Crystal; Symmetry; Method; Result
monoclinic IrTh₂I₂; C2/m; r2SCAN+rVV10; "interband ε2 (3 eV) 7.5; interband ε2 (5 eV) 8.9"
tetragonal InMg₂Y; P4/mmm; r2SCAN; "interband ε2 (0.5 eV) 44; interband ε2 (0.75 eV) 26; interband ε2 (1 eV) 20; interband ε2 (1.25 eV) 17; interband ε2 (1.5 eV) 15; interband ε2 (2 eV) 15"
tetragonal ZnMnZr₂; P4/mmm; r2SCAN; "interband ε2 (3 eV) 14; interband ε2 (5 eV) 8.8"
cubic FeNb₃; Pm-3n; r2SCAN; "interband ε2 (0.5 eV) 122; interband ε2 (0.75 eV) 102; interband ε2 (1 eV) 81; interband ε2 (1.25 eV) 67; interband ε2 (1.5 eV) 59; interband ε2 (2 eV) 31"
orthorhombic Pd₂MgSc₂; Immm; r2SCAN; "interband ε2 (3 eV) 9.5; interband ε2 (5 eV) 8.7"
LaAuBi2; I4/mmm; r2SCAN+rVV10; "interband ε2 (3 eV) 14; interband ε2 (5 eV) 6.5"
tetragonal AlGa₄In₃Ba₂; P-4m2; r2SCAN; "interband ε2 (3 eV) 15; interband ε2 (5 eV) 4.8"
tetragonal Ga₆IrSr; P4/mmm; r2SCAN; "interband ε2 (3 eV) 13; interband ε2 (5 eV) 7.1"
SrLaIn; P63/mmc; r2SCAN; "interband ε2 (0.5 eV) 30; interband ε2 (0.75 eV) 28; interband ε2 (1 eV) 27; interband ε2 (1.25 eV) 34; interband ε2 (1.5 eV) 28; interband ε2 (2 eV) 19"
hexagonal GaNi₂; P6₃/mmc; r2SCAN; "interband ε2 (3 eV) 8.4; interband ε2 (5 eV) 8.7"
monoclinic In₅Au; C2/m; r2SCAN; "interband ε2 (3 eV) 6.0; interband ε2 (5 eV) 2.1"
orthorhombic CuIr₅Ti₆; Immm; r2SCAN; "interband ε2 (3 eV) 21; interband ε2 (5 eV) 14"
La3Ga4Al7; C2/m; r2SCAN; "interband ε2 (0.5 eV) 100; interband ε2 (0.75 eV) 69; interband ε2 (1 eV) 57; interband ε2 (1.25 eV) 47; interband ε2 (1.5 eV) 35; interband ε2 (2 eV) 27"
tetragonal Sn₂In₂Ba; I4/mmm; r2SCAN; "interband ε2 (3 eV) 17; interband ε2 (5 eV) 4.5"
trigonal ZrHf₃C₂Sb₂; P3m1; r2SCAN; "interband ε2 (3 eV) 13; interband ε2 (5 eV) 11"
trigonal Zr₃Hf₂N₄; P-3m1; r2SCAN; "interband ε2 (0.5 eV) 93; interband ε2 (0.75 eV) 68; interband ε2 (1 eV) 43; interband ε2 (1.25 eV) 22; interband ε2 (1.5 eV) 17; interband ε2 (2 eV) 8.8"